W((CH3)3CN)2(N(CH3)2)2/purge/SiH(CH3)3/purge sequence for thermal ALD of W on W(110), doses: 10 Pa for 2 s then 100 Pa for 10 s, with 5 s purges | a mean-field microkinetic model on rev-vdW-DF2 (worse than guessing on published processes) (remark: this model missed its lab check; the model has no sink for the precursor's carbon, so any that stays limits growth; no growth of W, with solid C favoured; that may be false, as this functional puts deposition too far uphill) | net W gain per ALD cycle at a substrate temperature of 100 °C: 0.00 atoms/nm² | net W gain per ALD cycle at a substrate temperature of 200 °C: 0.00 atoms/nm² | net W gain per ALD cycle at a substrate temperature of 300 °C: 0.00 atoms/nm² | net W gain per ALD cycle at a substrate temperature of 400 °C: 0.00 atoms/nm²